Computed values

1. zinc-blende aluminium arsenide, Inᵢ center, most stable configuration on the diffusion path: DFT-HSE06 (remark: a rival form or path lies close; not checked against measurements) principal value of the isotropic elastic dipole tensor, P, for q = +1 and EF = E_VBM (positive = expansive) 11.6 eV
2. zinc-blende indium monophosphide in No. 216, Sb(In) center, lowest formation energy configuration for each q: DD-r2SCAN elastic dipole P at charge 0, with Pij = P δij (positive for expansion of the host) 5.4 eV
3. zinc-blende GaAs in F-43m, Ta on Ga's site, in its lowest form at each charge: DD-r2SCAN principal value of the isotropic elastic dipole tensor, P, for q = +2 and EF = E_VBM (positive = expansive) 5.7 eV
4. fcc nickel, W(Ni)–Vac(Ni), most stable configuration on the diffusion path: RPBE (remark: this method missed its lab check) one third of the trace of the isotropic elastic dipole tensor, Tr(P)/3 (positive if the defect expands the lattice) 0.7 eV